Computed values

We ran r2SCAN on a (012)-oriented ScRhO3 surface [P2_1/c, no. 14] (remark: may be polar) and found that its specific surface energy is 2.07 J/m^2.

When a (331)-oriented surface of zinc(II) sulfate (ZnSO4) [F-43m, no. 216] is calculated with r2SCAN+rVV10 (remark: perhaps lowered by a distortion), the specific surface energy is 0.44 J/m^2.

We ran r2SCAN+rVV10 on a (10-11)-oriented TlSc4Se3 surface [P6_3/mmc, no. 194] and found that its specific surface energy is 0.98 J/m^2.

When a (11-20)-oriented Sc3Fe7B2 surface [R-3m, no. 166] is calculated with r2SCAN, the specific surface energy is 2.44 J/m^2.

We ran r2SCAN on a (211)-oriented V2FeSi surface [Ama2, no. 40] and found that its specific surface energy is 2.48 J/m^2.

When a (210)-oriented Fe5CoGa2 surface [P-4m2, no. 115] is calculated with r2SCAN, the specific surface energy is 2.20 J/m^2.

We ran r2SCAN on the (10-11) surface of Li4Ag4In [P-3m1] and found that its specific surface energy is 0.75 J/m^2.

When a (210)-oriented TiRh2Be surface [Fm-3m, no. 225] is calculated with r2SCAN, the specific surface energy is 2.70 J/m^2.

When a (112)-oriented tetragonal strontium nickel tungstate surface is calculated with r2SCAN+U+rVV10, the specific surface energy is 1.47 J/m^2.

We ran r2SCAN on a (10-10)-oriented CrNi15Si24 surface [P3m1, no. 156] and found that its specific surface energy is 1.54 J/m^2.

We ran r2SCAN on a (10-2)-oriented HfTa3N6 surface [P2_1/m, no. 11] and found that its specific surface energy is 1.47 J/m^2.

We ran r2SCAN+rVV10 on a (001)-oriented Mg3CdTe4 surface [P-4m2, no. 115] and found that its specific surface energy is 0.46 J/m^2.

When a (001)-oriented CaRh2Ge2 surface [I4/mmm, no. 139] is calculated with LDA, the specific surface energy is 1.18 J/m^2.

When a (100)-oriented Nb3Al2 surface [P4/mbm, no. 127] is calculated with r2SCAN, the specific surface energy is 2.42 J/m^2.

We ran r2SCAN on the (210) surface of RuAl4 [P-421c] and found that its specific surface energy is 1.54 J/m^2.

When a (1-11)-oriented MnFeB surface [C2/m, no. 12] is calculated with r2SCAN, the specific surface energy is 2.72 J/m^2.